crystal  space group  system  theory  remark  result
Mo(CO)6 on amorphous HfO2 bearing 6.7 nm⁻² F  -  0.84 intact molecules per nm²  RPBE-D3//r2SCAN+rVV10  not checked against measurements; one small patch, and a learned potential made the glass; the surface is metastable, as it has a lower form  adsorption energy (negative if bound) -0.64 eV
a-In-Ga-O (cation ratio In:Ga = 1:5)  -  O atom (bonded to 3 Ga; 2.62 Å from the defect) at an O vacancy holding two H (charge 0; as two H on metals; the missing O was bonded to 3 Ga; nearest metals Ga at 1.9 Å, Ga at 1.9 Å, Ga at 2.1 Å, Ga at 3.1 Å and Ga at 3.6 Å)  r2SCAN meta-GGA  such values missed their lab check; a learned potential made the glass  ¹⁷O quadrupolar coupling constant C_Q 5.37 MHz; asymmetry parameter of the nuclear quadrupole interaction 0.08
[Zr(C4H4O5)(OH)2(H2O)2] species in an aqueous medium  -  pentagonal bipyramidal, singlet, ligand bound by 1 alcohol OH and 2 carboxyl O, protonated at coordinated alcohol O; ligand, in any protonation state: L-malate  B3LYP-D4/C-PCM with 12 explicit outer waters  -  mean Zr–O_carboxyl distance 2.194 angstrom; average zirconium–alcohol OH bond length 2.277 angstrom; average Zr–OH bond length 2.024 angstrom; ⟨r(Zr–OH2)⟩ 2.298 angstrom; number of solute–outer water hydrogen bonds with the solute as donor 6; number of H-bonds accepted from outer-shell waters 6
gaseous In2(C4H7O3)2(Me)4 in the saturated vapor over solid In2(C4H7O3)2(Me)4 (C4H7O3 has SMILES COC(=O)C(C)[O-])  -  molecular crystal, space group P1, 1 formula unit per primitive cell  rev-vdW-DF2  this method missed its lab check on differences between like compounds; melting and decomposition are ignored; this method overstates metal-organics' vapor pressures, on average over tenfold; a very soft mode may overstate the entropy and pressure; this functional's sublimation energies depend on the pseudopotentials  molar fraction at a saturation vapour pressure of 1 Torr 1
MgO  -  Pt atom occupying a Mg lattice site (PtMg), net magnetization 0 μB (q = +2), 1 μB (q = +1)  HSE06 hybrid DFT  such values missed their lab check  Franck–Condon relaxation energy in charge state +2 after a vertical transition from charge state +1 1.72 eV; Huang–Rhys factor S for relaxation in charge state +2 from the geometry of charge state +1 23; effective mode energy in charge state +2, one-dimensional +2/+1 configuration coordinate 70 meV; Franck–Condon relaxation energy in charge state +1 after a vertical transition from charge state +2 1.79 eV; Huang–Rhys factor S for relaxation in charge state +1 from the geometry of charge state +2 26; effective mode energy in charge state +1, one-dimensional +2/+1 configuration coordinate 64 meV
ruthenium(0001) carrying a quarter monolayer of oxygen in hcp hollows, (2×2)  -  band of the antisymmetric C-H stretch of CH3 bonded to N (mixed with the C-H stretch of CH3 bonded to N; the 3rd highest in wavenumber of 3 such; 2 modes per cell) at the reacting site after the step Hf(NMe2)4 → Hf(NMe2)3* + NMe2*, simulation cell of 1.0 nm²  r2SCAN+rVV10  the product may have lower forms  mean bond length ⟨r⟩ of the stretching bonds 1.103 angstrom; Cartesian force constant of the bonded pair projected onto the bond axis 26.8 eV/Å²; contrib. of named motion to band 75 %
O interstitial near the amorphous HfO2/amorphous SiO2 interface  -  6.0 Å from interface 1 in a-HfO2, bonded to 2 O for q = +2 and to 3 Hf for q = -2  TASK  one site in one model; the same calculation in HSE06 missed its lab check  U_eff (q = +1) 0.06 eV
6-layer MoS2 multilayer with the stacking sequence AbA CaC AbA CaC AbA BcB  -  site order: bottom to top, uppercase = anion  r2SCAN+rVV10  not checked against measurements  VB edge position at Γ relative to E_vac on the upper side -5.578 eV; wavefunction weight on layer 1 from the bottom at the valence band edge E_v 2 %; wavefunction weight on layer 2 from the bottom at the valence band edge E_v 13 %; wavefunction weight on layer 3 from the bottom at the valence band edge E_v 27 %; wavefunction weight on layer 4 from the bottom at the valence band edge E_v 28 %; wavefunction weight on layer 5 from the bottom at the valence band edge E_v 23 %
an N dangling bond (backed by two Al and one Ga) near the interface of Si3N4 on the polar faces of Al0.25Ga0.75N  -  0.8 Å into the Al0.25Ga0.75N from interface 2, the N face, (000-1), of Al0.25Ga0.75N against Si3N4, total charge 0, reaction: N• + H2 → N-H + H  HISS  one path at one site in one model; not checked against measurements  reaction energy for infinitely separated reactants and products -0.34 eV
Rh  Fm-3m  solute Sn on the (111) surface, unreconstructed, with the B step (close-packed, with a triangular microfacet), on the vicinal (332) surface with terraces 12.3 Å wide, one Sn per 8.0 Å of step, with Sn attached to the step as an adatom  DFT (PBEsol)  -  Δz above the unrelaxed step-edge atoms 0.01 angstrom; lateral distance from the unrelaxed step edge (positive towards the lower terrace) 2.28 angstrom; d_min(Sn-Rh) 2.68 angstrom
AlN  -  O–Zr complex (ON–ZrAl), charge 0, spin 1, about Cs symmetry, nucleus: Al with 4 N at 1.85 to 1.90 Å, 3.33 Å from the atom with the most spin  r2SCAN on HSE06 geometries  the ground state is unsure; the isotropic part lacks core polarization  ²⁷Al isotropic hyperfine coupling constant 5.47 MHz; ²⁷Al dipolar hyperfine coupling b (A_∥ = a_iso + 2b) 0.36 MHz
gaseous SbCl2(SMe)  -  name: dichloro(methanethiolato)antimony  binary-encounter-Bethe (BEB) theory on G0W0 levels//ωB97X-D3(BJ)  not checked against measurements  Maxwell-averaged electron ionisation rate coefficient ⟨σv⟩ at T_e = 2 eV 5.6e-16 m³/s; Maxwell-averaged electron ionisation rate coefficient ⟨σv⟩ at T_e = 3 eV 4.6e-15 m³/s; Maxwell-averaged electron ionisation rate coefficient ⟨σv⟩ at T_e = 5 eV 2.9e-14 m³/s; Maxwell-averaged electron ionisation rate coefficient ⟨σv⟩ at T_e = 10 eV 1.4e-13 m³/s